Simulation summary

Mg₂Ag₄Ga₂OF₁₃ (Pm, #6), dopant pair: middle by r2SCAN → net spin magnetization integrated over the cell 2 μB, largest on-site spin moment 0.452 μB, binding energy Eb of the defect pair (negative for attraction) -0.106 eV
ZnAl₂SnN₄ (Pm, #6), neutral Al vacancy (VAl) (site 2 of 2), simulation box of 32 atoms by r2SCAN+D3(BJ)-ATM → net spin magnetization integrated over the cell 2.993 μB, largest on-site spin moment 0.664 μB
Ta₂NbVO₁₀ (Amm2, #38), Ti-on-Ta substitution (Ti_Ta) (site 1 of 2), 1 of 4 replaced by r2SCAN → net spin magnetization integrated over the cell 1 μB, largest on-site spin moment 0.127 μB
fergusonite YNbO₄ (C2/c, #15), Ca-on-Nb substitution (CaNb), 1 of 8 replaced by optPBE-vdW → net spin magnetization integrated over the cell 2.999 μB, largest on-site spin moment 0.544 μB